First-principles data

LDA on rescaled PBEsol geometries gives the (1 1 -1) surface of WSi2 (C11b structure, unreconstructed, vicinal to (110), lowest-energy edge termination in PBEsol at midway chemical potentials, whose least coordinated atom is Si with 5 neighbours, with 1 more Si atom per period than the crystal and its terraces would have) (remark: not checked against measurements) a work function of 4.57 eV. r2SCAN+rVV10 gives the band of the N-H stretch of weakly hydrogen-bonded NH bonded to three Al (6 modes per cell) on AlN(10-10), with one F on each top Al and one H on each top N (simulation cell of 0.9 nm²) a harmonic wavenumber (intensity-weighted mean) of 3361 cm-1 and a harmonic wavenumber with D in place of H of 2454 cm-1. r2SCAN + SOC + Boltzmann transport with a constant mean free path gives CsCl-type RhIn (relaxed using the r2SCAN functional) (remark: the same calculation in r2SCAN missed its lab check; the lattice has imaginary phonons at 295 K in one or more functionals; the mean Hall coefficient's sign depends on the scattering that is assumed) an ordinary weak-field Hall coefficient at 295 K (negative if electron-like) of -1.89 ×10⁻¹⁰ m³/C. RPBE//r2SCAN+rVV10 gives the removal of one surface atom as GaF3(g) on rearranged fluorinated β-Ga2O3(010) surface (terminal and bridging F) at an adsorbed HF coverage of 4.4 nm⁻² (cell area 1.37 nm²) (remark: not checked against measurements; a rebuilt layer, which a real surface needn't reach; an upper bound) a removal energy (at the easiest site found, with any ligands taken from the surface) of 0.94 eV.